Calculated properties

amorphous InGaZnO4, O atom (bonded to 2 In and 2 Ga; 2.91 Å from the defect) at an O vacancy holding one H (charge +1; as H on metal; the missing O was bonded to 1 In, 1 Ga and 1 Zn; nearest metals Ga at 1.7 Å, Zn at 2.1 Å, In at 2.3 Å, Zn at 2.8 Å and Zn at 3.0 Å)
functional: DFT (r2SCAN)
remark: such values missed their lab check; a learned potential made the glass
C_Q(¹⁷O): 0.91 MHz
quadrupole asymmetry parameter η: 0.42